{"formula": "W2C", "sg": "P-31m", "case": "Sb migration by the vacancy mechanism, on W's site, paired with a vacancy of W", "xc": "RPBE on r2SCAN geometries", "remark": "not checked against measurements; the host rearranges differently round the pair and the lone vacancy", "solute–vacancy binding energy (positive = attractive) [eV]": 1.76}
{"formula": "Al2Pt", "sg": "Fm-3m", "case": "nickel diffusion via vacancies, occupying the Al lattice site, associated with a missing Al atom", "xc": "DFT-r2SCAN", "remark": "not checked against measurements", "solute–vacancy binding energy (positive = attractive) [eV]": 0.32}